Computed values

formula, symmetry, functional, result
IrF7 (iridium fluoride), #41, r2SCAN, site magnetic moment (max.) 0.78 μ_B; volume magnetization μ0M 0.00 T; FM stabilisation energy against the most favourable competing order -8 meV per magnetic atom
Rb2LiAlF6 (rubidium lithium aluminum fluoride), #166, r2SCAN+rVV10, mass per unit volume 4.02 g cm⁻³; E_compound − E_competing phases -34 meV atom⁻¹; crystal binding energy relative to isolated atoms 4.75 eV/atom